Computed values

r²SCAN predicts that CuAlSTe (Cc) ((001)-plane biaxial strain: +2%) has a longest Te–neighbour distance in the first coordination sphere of 2.626 Å and a strain along the (001) plane normal of -2.329 %.

r²SCAN+D3(BJ) gives V2MoTe6 (C2/m) (-1.5% uniaxial strain along [010]) a longest Te–neighbour distance in the first coordination sphere of 2.833 Å and a mean transverse strain ε_trans of 0.333 %.

r²SCAN gives In2Te (Cmcm) (+1% biaxial strain in the (100) plane) a longest Te–neighbour distance in the first coordination sphere of 3.221 Å and a strain along the (100) plane normal of -0.629 %.

r²SCAN predicts that Zn6S2TeSe3 (P1) ([001] axis strained uniaxially by -1.5%) has a longest Te–neighbour distance in the first coordination sphere of 2.596 Å and a mean transverse strain ε_trans of 0.441 %.

r²SCAN+rVV10 predicts that Sn2PbGeSe2Te2 (Pm) ((001)-plane biaxial strain: +1.6%) has a longest Te–neighbour distance in the first coordination sphere of 3.671 Å and a strain along the (001) plane normal of -0.700 %.

r²SCAN+D3(BJ) predicts that Hf4S5Te3 (Pm) (-0.8% uniaxial strain along [100]) has a longest Te–neighbour distance in the first coordination sphere of 2.893 Å and a mean transverse strain ε_trans of 0.150 %.

r²SCAN+D3(BJ) gives SnPtS2Te2 (P2/m) (-2.4% uniaxial strain along [100]) a longest Te–neighbour distance in the first coordination sphere of 2.850 Å and a mean transverse strain ε_trans of 0.399 %.

HSE06 predicts that CdZnTe2 (Pmm2) ((001)-plane biaxial strain: -1%) has a longest Te–neighbour distance in the first coordination sphere of 2.818 Å and a strain along the (001) plane normal of 1.157 %.

HSE06 gives NaLiAu2Pb2Te4 (P2) ([100] axis strained uniaxially by -3%) a longest Te–neighbour distance in the first coordination sphere of 2.586 Å and a mean transverse strain ε_trans of 1.352 %.

r²SCAN predicts that Mg3Te2S (Cc) (under 1.5 GPa) has a longest Te–neighbour distance in the first coordination sphere of 2.777 Å and a ΔV/V0 of -3.173 %.

r²SCAN+rVV10 predicts that MoTeS4 (P2/m) ((100)-plane biaxial strain: +2%) has a longest Te–neighbour distance in the first coordination sphere of 2.639 Å and a strain along the (100) plane normal of -1.431 %.

r²SCAN+rVV10 gives γ-GeTe (Pnma) (remark: doubtful: a label or description may not fit the structure that was computed) a longest Te–neighbour distance in the first coordination sphere of 3.196 Å.

r²SCAN predicts that BaSr2CaTe4 (P2/m) (+0.5% biaxial strain in the (100) plane) has a longest Te–neighbour distance in the first coordination sphere of 3.431 Å and a strain along the (100) plane normal of -0.441 %.

HSE06 predicts that CdZn3Se3Te (Cm) ([001] axis strained uniaxially by +1.5%) has a longest Te–neighbour distance in the first coordination sphere of 2.747 Å and a mean transverse strain ε_trans of -0.442 %.

PBEsol predicts that TeS (P1) ((001)-plane biaxial strain: -2%) has a longest Te–neighbour distance in the first coordination sphere of 2.575 Å and a strain along the (001) plane normal of 1.327 %.

HSE06 predicts that Ac2YTl3Te6 (C2/m) (-1% biaxial strain in the (010) plane) has a longest Te–neighbour distance in the first coordination sphere of 3.617 Å and a strain along the (010) plane normal of 0.672 %.

HSE06 predicts that Ag2Ga2S3Te (C2) ((001)-plane biaxial strain: -1.5%) has a longest Te–neighbour distance in the first coordination sphere of 2.781 Å and a strain along the (001) plane normal of 1.497 %.